First-principles data

Formula, Space group, Functional, Result
rhombohedral Ba₃Rh₂O₉, "R-3c, #167", r2SCAN, ⟨μ_spin(Rh)⟩ including induced moments 2.7 Bohr magnetons
trigonal BaInTeO₆, "P312, #149", r2SCAN, ⟨μ_spin(O)⟩ including induced moments 0.17 Bohr magnetons
stannite-type Cu₂FeSnSe₄, -, r2SCAN, ⟨μ_spin(Fe)⟩ including induced moments 4 Bohr magnetons
Rb2NaCrF6, Fm-3m, r²SCAN+U, ⟨μ_spin(Cr)⟩ including induced moments 3 Bohr magnetons
trigonal KNaFe₂Br₈, "P-3, #147", r²SCAN+U+rVV10, ⟨μ_spin(Fe)⟩ including induced moments 5 Bohr magnetons
monoclinic TlMn₂InBr₈, "C2/m, #12", r²SCAN+U+rVV10, ⟨μ_spin(Mn)⟩ including induced moments 5 Bohr magnetons
tetragonal BaPr₂CuO₅, "P4/mbm, #127", r²SCAN+U, ⟨μ_spin(Cu)⟩ including induced moments 1 Bohr magnetons
monoclinic Ba₃Gd₂MoO₉, "C2/c, #15", r2SCAN, ⟨μ_spin(Gd)⟩ including induced moments 7 Bohr magnetons